First-principles data

At the r2SCAN+rVV10 level, the etch step (*O)3Si(OH) + HF(g) + NH3(g) → (*O)2SiF(OH) + *OH + NH3(g) (HF breaking the Si-O back bond, with NH3 as the proton's relay) on α-cristobalite SiO2(101) with 4.9 single silanols per nm² (1.63 nm² cell) (remark: this method missed its lab check on barriers; a barrierless path may exist; a higher saddle may lie on the way; other bonds change too; the saddle covers only a later part of the step) shows an activation barrier (from the adsorbed state) of 1.15 eV.
According to HSE06-D3(BJ)//r2SCAN+rVV10, the reaction GeH3SiH3(g) → GeH3* + SiH3* (dissociative adsorption) at two bonded surface atoms (bare Ge and bare Ge) on otherwise H-covered Ge(110) (1.36 nm² cell) (remark: r2SCAN+rVV10 missed its lab check on barriers; a lower path may exist) has an activation barrier (from the adsorbed state) of 0.58 eV, a transition-state energy (relative to the separated reactants) of -0.03 eV and an overall barrier (largest rise from any state to a later one) of 0.58 eV.